We ran DFT (r2SCAN) on InTlF6 [R-3] and found that its volume is 15.0 Å³/atom.
We ran AM05 on tetragonal ZrTa$_{2}$Fe$_{3}$ [P4/mmm] ((001) in-plane biaxial strain of -1.2%) and found that its density of states within about 0.2 eV of the Fermi energy is 0.853 states/eV per atom, its spin polarisation near the Fermi level is 37.74 %, its maximum site-projected spin moment is 0.692 μ_B, its E$_{strained}$ − E$_{unstrained}$ is 3.936 meV/atom and its avg. in-plane stress (+ = tension) is -3.357 GPa.
When orthorhombic FeCoNi$_{2}$ [Pmm2] is calculated with DFT (PBEsol), the density of states within about 0.2 eV of the Fermi energy is 0.732 states/eV per atom, the spin polarisation near the Fermi level is -56.05 % and the maximum site-projected spin moment is 2.730 μ_B.
When tetragonal ordered ScHf$_{0.5}$Zr$_{1.5}$Zn$_{3}$ [I4mm] ((001) in-plane biaxial strain of +2%) is calculated with r2SCAN+SOC, the theoretical electronic band gap is 0.00 eV.
We ran DFT (PBEsol) on orthorhombic ZrFeH [Pmma] and found that its ΔE$_{f}$ is -0.34 eV/atom.
When Ba2Y2Si2O [I4/mmm] is calculated with MACE-MPA-0+D3(BJ) (machine-learned potential), the single-crystal elastic constant C44 is 30.02 GPa, the Poisson's ratio (Voigt–Reuss–Hill average) is 0.244, the polycrystalline longitudinal sound velocity is 4.755 km s⁻¹, the isotropic aggregate V$_{S}$ is 2.765 km s⁻¹ and the elastic-constant Debye temperature T$_{D}$ is 306.2 K.
We ran DFT (PBEsol) on Mg$_{2}$Ni$_{3}$Si Laves phase and found that its density of states within about 0.2 eV of the Fermi energy is 0.393 states/eV per atom.
We ran DFT (r2SCAN) on tetragonal ordered Tl$_{2}$Se$_{2.5}$Te$_{0.5}$ [I4/m] (external pressure of 1 GPa) and found that its density of states within about 0.2 eV of the Fermi energy is 0.501 states/eV per atom.
When monoclinic Si$_{3}$CSe$_{8}$ [C2] is calculated with DFT (r2SCAN), the D$_{calc}$ is 3.416 g/cm³, the average distance from each atom to its closest neighbor is 2.161 Å, the a-axis length is 8.534 Å, the b is 15.08 Å, the lattice parameter c is 5.893 Å and the angle between the a and c axes of the conventional cell is 111.0 degrees.
We ran DFT (PBEsol) on monoclinic Ba$_{4}$Sr$_{3}$MgGe$_{4}$ [Pm] ((001) in-plane biaxial strain of +2.25%) and found that its E$_{strained}$ − E$_{unstrained}$ is 4.487 meV/atom and its avg. in-plane stress (+ = tension) is 0.965 GPa.
We ran DFT (PBEsol) on Cr2AuN [Pmmn] (remark: not the ground state; doubtful) and found that its a-axis length is 2.810 Å, its b is 3.890 Å, its lattice parameter c is 8.179 Å, its D$_{calc}$ is 11.70 g/cm³ and its average distance from each atom to its closest neighbor is 2.085 Å.
When NpAlGa [P3m1] is calculated with PBEsol+SOC, the net magnetization is 1.02 Bohr magnetons per atom.